Simulation summary

## CsRuV2O8 (C2/m)
DFT (r2SCAN) results
E_f: -2.10 eV/atom

## SrCo2Ga2 (Fddd)
DFT (r2SCAN) results
E_f: -0.15 eV/atom

## C12H17IO3 (P21)
r2SCAN+rVV10 results
E_f: -0.25 eV/atom

## CsSbSe2 (P2_1/c)
r2SCAN+rVV10 results
E_f: -0.85 eV/atom

## La3Y2Sc (Cmmm)
DFT (r2SCAN) results
E_f: 0.08 eV/atom

## Hf2RhIrAs2 (Pm)
DFT (r2SCAN) results
E_f: -1.04 eV/atom

## Sc3Zn (P6_3/mmc)
DFT (r2SCAN) results
E_f: -0.14 eV/atom

## La6Bi3As2Te (C2/m)
r2SCAN+rVV10 results
E_f: -1.57 eV/atom